crystal; space group; functional; result
MoP2O6; C2/c, no. 15; r2SCAN+U; bulk modulus 40 GPa
diiron nickel tetraoxide (NiFe2O4); I-42d, no. 122; HSE06 hybrid DFT; calculated least direct gap 3.43 eV